First-principles data

La2PtCu3Ge4 [P-4m2] was studied in r²SCAN, where its CIELAB lightness L* equals 77, its colour parameter a* equals -4, its b* (CIELAB color) equals 3 and its metric chroma C*ab equals 5.

Within r²SCAN, orthorhombic NbAuZnGa [Pmmm, #47] is found to have a CIELAB lightness L* of 71, a colour parameter a* of 1, a b* (CIELAB color) of -2 and a metric chroma C*ab of 2.

orthorhombic SrCu₃Zn [Imma, #74] was studied in r²SCAN, where its CIELAB lightness L* equals 85, its colour parameter a* equals -2, its b* (CIELAB color) equals 8 and its metric chroma C*ab equals 8.

orthorhombic Sr₂IrCuIn₄ [Amm2, #38] was studied in r²SCAN, where its CIELAB lightness L* equals 75, its colour parameter a* equals 2, its b* (CIELAB color) equals -1 and its metric chroma C*ab equals 2.